When Ba₂Rh₂Zn in R3̄m, no. 166 is calculated with GGA-PBEsol, the elastic stiffness constant C11 is 96.96 GPa, the elastic stiffness constant C12 is 35.10 GPa, the elastic stiffness constant C13 is 3.91 GPa, the elastic stiffness constant C33 is 26.52 GPa and the elastic stiffness constant C44 is -2.08 GPa.
When ScTiZn₄Al₂ in P4/mmm, no. 123 is calculated with PET-OMat-S (machine-learned potential), the elastic stiffness constant C11 is 123.7 GPa, the elastic stiffness constant C12 is 40.48 GPa, the elastic stiffness constant C13 is 77.61 GPa, the elastic stiffness constant C33 is 98.76 GPa and the elastic stiffness constant C44 is 49.47 GPa.
We ran GGA-PBEsol on Pb₃In₂O₅Se in P4/mmm, no. 123 (remark: doubtful: the cell is unstable against strain in DFT) and found that its elastic stiffness constant C11 is 153.7 GPa, its elastic stiffness constant C12 is 123.3 GPa, its elastic stiffness constant C13 is 69.09 GPa, its elastic stiffness constant C33 is 98.81 GPa and its elastic stiffness constant C44 is -51.88 GPa.
We ran HISS on ScSbO₄ in I4₁/a, no. 88 (remark: doubtful: the cell is unstable against strain in DFT) and found that its elastic stiffness constant C11 is 348.4 GPa, its elastic stiffness constant C12 is 167.0 GPa, its elastic stiffness constant C13 is 81.71 GPa, its elastic stiffness constant C33 is 257.9 GPa and its elastic stiffness constant C44 is 16.67 GPa.
We ran MACE-MPA-0 (machine-learned potential) on RuAuF6 in R-3 (remark: not the ground state) and found that its elastic stiffness constant C11 is 16.85 GPa, its elastic stiffness constant C12 is 15.62 GPa, its elastic stiffness constant C13 is 15.46 GPa, its elastic stiffness constant C33 is 29.51 GPa and its elastic stiffness constant C44 is -6.37 GPa.
We ran GGA-PBEsol on ScNbIn in I4mm, no. 107 (remark: doubtful: the cell is unstable against strain in DFT) and found that its elastic stiffness constant C11 is 70.66 GPa, its elastic stiffness constant C12 is 158.0 GPa, its elastic stiffness constant C13 is 97.24 GPa, its elastic stiffness constant C33 is 102.9 GPa and its elastic stiffness constant C44 is 95.98 GPa.
We ran GGA-PBEsol on PtIrAl₂ in Fm3̄m, no. 225 (remark: doubtful: the cell is unstable against strain in DFT) and found that its elastic stiffness constant C11 is 148.1 GPa, its elastic stiffness constant C12 is 258.5 GPa and its elastic stiffness constant C44 is 109.6 GPa.
When Au₂Al₃ in P3̄m1, no. 164 is calculated with PET-OMAD-S (machine-learned potential), the elastic stiffness constant C11 is 143.2 GPa, the elastic stiffness constant C12 is 107.0 GPa, the elastic stiffness constant C13 is 69.56 GPa, the elastic stiffness constant C33 is 129.1 GPa and the elastic stiffness constant C44 is 2.59 GPa.